At the r²SCAN level, ZrIr2Li (P4/mmm) (on the lattice of ZrIr2Zn) shows a calculated E_gap of 0.0 eV. At the HSE level, NbF4 (I4/mmm) (under uniaxial strain of -1% in the [100] direction) shows a calculated E_gap of 0.0 eV. According to DFT-LDA, TaW (P21/m) has a calculated E_gap of 0.0 eV. At the HSEsol level, ZrTaSi2Te2 (Imma) shows a calculated E_gap of 0.0 eV. At the HSE level, GaAlBAs3 (Imm2) shows a calculated E_gap of 1.4 eV. At the HSE03 level, Ba3Ca3Bi2SbH3 (R32) shows a calculated E_gap of 1.1 eV. At the rVV10 level, HfSnS4 (P3m1) (+3% uniaxial strain along [1-100]) shows a calculated E_gap of 0.8 eV. At the LAK level, Nb2CSb MAX phase (P63/mmc) shows a calculated E_gap of 0.0 eV.